| compound | symmetry | system | method | work function [eV] |
|---|---|---|---|---|
| CoPt (041) surface | #63 | - | r²SCAN | 5.0 |
| ScNiAl (011) surface | #63 | ISPIN = 1 | r²SCAN | 3.4 |
| SrSc4InON2 (010) surface | #63 | - | r²SCAN | 1.9 |
| Cu19As2 | P-3 | (12-31) surface | r²SCAN | 4.8 |
| CuSiP2 (101) surface | #122 | - | r²SCAN | 5.1 |
| SrZr2CN2 (10-14) surface | #166 | - | r²SCAN | 2.2 |
| W3Si4As2 | I4/mmm | (001) surface | r2SCAN+rVV10 | 5.1 |
| Co3GeSi2 (20-21) surface | #191 | ISPIN = 1 | r²SCAN | 5.0 |
| CsPt2Si2 (001) surface | #69 | - | r²SCAN | 1.1 |
| UTaC2 (111) surface | #62 | - | r²SCAN | 3.5 |
| Ti6N7 (0001) surface | #164 | - | r²SCAN | 6.8 |
| Sc3Se4 (111) surface | #65 | - | r²SCAN | 4.0 |